Simulation summary

compound	space group	case	functional	remark	electron affinity [eV]	lab value
Ga2SeS	P-3m1	free-standing 2D crystal, 1 layer	PBE+D3(BJ)	doubtful	3.66	-
Sn2SeS3	-	neutral Sn-on-Se antisite in a sheet, 36-atom cell	DFT-PBE	doubtful	5.00	-
In2SeS	P21/m	free-standing 2D crystal, 1 layer	PBEsol+D3	-	3.84	-
(11-20)-oriented Zn3MgS3Se surface	R3m	3.9 Å film	DFT (LDA)	-	3.42	-
ZnTe	-	slab cut parallel to the (10-10) plane, about 11 Å thick, with Se for the outermost Te	DFT-PBEsol	-	3.89	-
(110)-oriented zinc-blende SiGe surface	F-43m	11.9 Å film, hydrogen-capped	DFT (LDA)	-	3.33	-
corundum (Al2O3)	-	(10-11) slab, 7.9 Å film	r2SCAN+D3(BJ)	-	3.02	Al2O3 (phase not stated): electron affinity 1.92 eV
1T-PtSe2	P-3m1	free-standing 2D crystal, 3 layers	optB88-vdW	-	4.90	-
(0001)-oriented hexagonal Na3P surface	P63/mmc	4.4 Å film	DFT (LDA)	-	1.64	-
(11-20)-oriented wurtzite InN surface	P63mc	10.7 Å film	DFT-PBE	-	4.97	InN (P63mc): electron affinity 5.7 eV
(010)-oriented ZrHfO4 surface	Pc	15.7 Å film	revTPSS	-	3.33	-
(010)-oriented HfSiO4 surface	Cmmm	6.5 Å film	DFT (LDA)	-	5.64	-
(110)-oriented CaCl2 surface	Fm-3m	9.4 Å film	DFT-PBEsol	-	1.74	-
wurtzite CdTe	P63mc	(10-10) surface, 15.9 Å film	DFT-r2SCAN	-	3.89	CdTe (cubic, F-43m): electron affinity 4.28 eV
AlAs	-	slab cut parallel to the (10-10) plane, about 14 Å thick, with N for the outermost As	PBEsol+D3	-	3.92	-
(110)-oriented zinc-blende SnC surface	-	5.3 Å film, hydrogen-capped	DFT-r2SCAN	-	2.25	-